Li<sub>4</sub>Be<sub>2</sub>P<sub>2</sub>Se (P-3m1) by HSE06+D3 → magnetic moment 0.0 μB/atom